Simulation summary

hexagonal delafossite CuO2Y (-1.5% (0001) biaxial strain) was studied in LDA, where its m_e* equals 0.67 m_0.
trigonal CsF6LaZn (space group P312) was studied in r²SCAN, where its mean atomic volume equals 21.6 Å3/atom.
Within r²SCAN, monoclinic Ag4GeS6Si (space group Cm) (6 GPa) is found to have a longest center-to-vertex distance in the Ag coordination polyhedron of 2.650 angstrom and a volume change of -10.16 %.
tetragonal CaCuFeGe2 (space group I-4m2) was studied in PET-OMat-S (machine-learned potential) (remark: not the ground state), where its mean atomic volume equals 17.5 Å3/atom.
Within SCAN+rVV10, TiFePb (space group P63/mmc) (remark: not the ground state; doubtful) is found to have a net magnetic moment μ of 0.55 μB per atom.
trigonal IrLaO6Sb (space group P312) was studied in SCAN (remark: doubtful: it includes the strain energy of another functional's geometry), where its E_form equals -2.02 eV per atom.
monoclinic C3H9IPb (space group P2_1/m) was studied in r2SCAN+D3(BJ) (remark: doubtful), where its m_h* (harmonic average over directions) equals 2.600 m_0.
rhombohedral Ca4NiSe5 (space group R-3m) was studied in MACE-MPA-0 (machine-learned potential), where its E_form equals -1.55 eV per atom.
TiPt2Al (space group P4/mmm) was studied in HSE12, where its lowest optical-branch frequency at the BZ center (negative for an imaginary mode) equals 81.16 1/cm.
cubic F3PdTl (space group Pm-3m) was studied in MACE-MPA-0 (machine-learned potential), where its bulk modulus K equals 64 GPa.
Within TM, cubic MgNi7 (space group Fm-3m) is found to have a net magnetic moment μ of 0.41 μB per atom.
Within PBEsol, orthorhombic GeHgSe (space group Pmn2_1) is found to have a mean atomic volume of 24.7 Å3/atom.
trigonal B2Se3 (space group P3_121) was studied in r²SCAN, where its m_h* (harmonic average over directions) equals 2.002 m_0.
WMoSi3C5 (space group R3m) was studied in PBEsol, where its mean atomic volume equals 11.3 Å3/atom.
tetragonal BiO4Y (space group I4_1/amd) (-1.6% (001) biaxial strain) was studied in r²SCAN, where its out-of-plane strain ε_⊥ for the (001) orientation equals 1.060 %.
Within WC, tetragonal Co2GaNi (space group P4/mmm) is found to have a theoretical E_g of 0.00 eV.